{"compound": "Ga4Al2PBi2Sb3", "space_group": "P1", "method": "r2SCAN", "ρ [g/cm^3]": 5.600, "average nearest-neighbor distance [Å]": 2.559, "unit-cell parameter a [Å]": 7.443, "lattice parameter b [Å]": 7.445, "c-axis lattice parameter [Å]": 8.282, "mean bond length at the Sb site for 4-fold coordination [Å]": 2.664}
{"compound": "Ta7NbN4", "space_group": "No. 156", "system": "neutral missing Ta atom (V_Ta) (site 6 of 7), 48 atoms per supercell", "method": "HSE06", "N(E) within ~0.4 eV of E_F [states/eV per atom]": 0.347}
{"compound": "SrRhAs", "space_group": "No. 194", "method": "LDA", "N(E) within ~0.2 eV of E_F [states/eV per atom]": 0.871}
{"compound": "MgZn4S3Te2(11-20) slab", "space_group": "No. 160", "system": "6.0-Å-thick slab", "method": "PBEsol", "surface energy per unit area [J m⁻²]": 0.29}
{"compound": "C54 TiGe2(010) slab", "space_group": "No. 70", "system": "10.7-Å-thick slab", "method": "MACE-MPA-0 (machine-learned potential)", "surface energy per unit area [J m⁻²]": 1.36}
{"compound": "GaAl6P6As", "space_group": "No. 160", "system": "neutral Ga-on-Al antisite (Ga_Al) (site 5 of 6), pure-element reservoirs, 42-atom supercell", "method": "SevenNet-l3i5 (machine-learned potential)", "formation energy E_f [eV]": 0.41}
{"compound": "α-Si3N4", "system": "Nb at the Si position (Nb_Si) (site 2 of 2), 1-in-24 replacement", "method": "WC", "remark": "doubtful: differences from other cells or methods may come from unequal k-meshes, smearings or other settings", "maximum site-projected spin moment [μB]": 0.674}
{"compound": "La3Pd(100) slab", "space_group": "No. 62", "system": "3.6-Å-thick slab", "method": "r2SCAN", "N(E) within ~0.2 eV of E_F [states/eV per atom]": 2.103}
{"compound": "LaZn3N3", "space_group": "No. 194", "system": "neutral missing La atom (V_La), 42 atoms per supercell", "method": "PBEsol", "remark": "doubtful", "net μ_spin per cell [μB]": 0.246, "maximum site-projected spin moment [μB]": 0.029}
{"compound": "GeS2", "space_group": "No. 137", "method": "rev-vdW-DF2", "harmonic average of the effective mass of holes over crystal directions [m_e]": 1.023, "Hill-averaged shear modulus G_H [GPa]": 18.31, "modulus of elasticity (Hill average) [GPa]": 46.25, "elastic stiffness coefficient c11 [GPa]": 139.8, "elastic stiffness coefficient c12 [GPa]": -0.77, "elastic stiffness coefficient c13 [GPa]": 13.98, "lab value": "GeS2 (amorphous): shear modulus = 6.06 GPa (glass, listed for glass transition range), Young's modulus = 20 GPa"}
{"compound": "rock salt NbC", "method": "PBEsol+SOC", "N(E) within ~0.4 eV of E_F [states/eV per atom]": 0.364}
{"compound": "TaRhCu4", "space_group": "F-43m", "system": "Pt substituting for Rh, 1 in 4", "method": "r2SCAN", "unit-cell parameter a [Å]": 6.715, "doped-site bond distance d_avg, averaged over the 16 nearest neighbours [Å]": 2.824, "relative change in mean atomic volume [%]": 0.379}
{"compound": "CaAlSiN3", "space_group": "No. 4", "system": "neutral missing Si atom (V_Si), 36 atoms per supercell", "method": "HSE06", "average outward displacement of the defect's nearest neighbors [Å]": 0.252, "maximum host-atom displacement Δr_max [Å]": 0.397}
{"compound": "Cs2CaClI3", "space_group": "Immm", "system": "(100) surface, 10.7 Å film", "method": "r2SCAN", "surface energy per unit area [J m⁻²]": 0.18}
{"compound": "Al3In3Ga2P2As6", "space_group": "No. 8", "method": "r2SCAN", "ρ [g/cm^3]": 4.625, "average nearest-neighbor distance [Å]": 2.460, "unit-cell parameter a [Å]": 27.79, "lattice parameter b [Å]": 4.073, "c-axis lattice parameter [Å]": 7.060, "β (conventional cell) [deg]": 104.7}
{"compound": "Ca2PtPd(110) slab", "space_group": "No. 225", "system": "4.9-Å-thick slab", "method": "r2SCAN", "vacuum work function [eV]": 2.99}
{"compound": "InGaAl2N4", "space_group": "No. 112", "system": "neutral missing Al atom (V_Al) (site 1 of 2), pure-element reservoirs, 32-atom supercell", "method": "PET-OMat-S (machine-learned potential)", "formation energy E_f [eV]": 9.06}
{"compound": "Hg2Zn5Te7", "space_group": "No. 119", "system": "Al at the Zn position (Al_Zn) (site 1 of 3), 1-in-10 replacement", "method": "HSE06", "theoretical widest DOS gap near the Fermi level E_F [eV]": 0.789, "theoretical electronic gap between occupied and empty levels [eV]": 0.000}
{"compound": "HfZrTiNi4As4", "space_group": "No. 6", "system": "Nb at the Ti position (Nb_Ti), 1-in-4 replacement", "method": "r2SCAN", "unit-cell parameter a [Å]": 6.288, "lattice parameter b [Å]": 3.768, "c-axis lattice parameter [Å]": 7.170, "doped-site bond distance d_avg, averaged over the 5 nearest neighbours [Å]": 2.619, "relative change in mean atomic volume [%]": 0.281}
{"compound": "CaO2", "space_group": "No. 71", "method": "MACE-MPA-0 (machine-learned potential)", "Hill-averaged shear modulus G_H [GPa]": 42.44, "modulus of elasticity (Hill average) [GPa]": 110.9, "VRH Poisson's ratio": 0.306, "polycrystalline longitudinal elastic wave velocity v_l [km/s]": 7.075, "transverse wave speed c_T in a polycrystalline solid [km/s]": 3.738, "elastic Debye temperature θ_D [K]": 527.3}
{"compound": "SrTeO4", "system": "(100) film, about 8 Å thick", "method": "PBEsol", "CBM depth below vacuum [eV]": 5.10}
{"compound": "PdCuAl2", "space_group": "P4/mmm", "system": "neutral Cu-on-Pd antisite, 32-atom cell, from the pure elements", "method": "r2SCAN+rVV10", "formation energy E_f [eV]": 1.47}
{"compound": "Cu4ICl3", "space_group": "No. 215", "method": "GFN1-xTB (tight binding)", "atomic volume [Å³ per atom]": 22.9}
{"compound": "HfZr4Zn3", "space_group": "No. 123", "method": "HSE06", "N(E) within ~0.4 eV of E_F [states/eV per atom]": 0.577}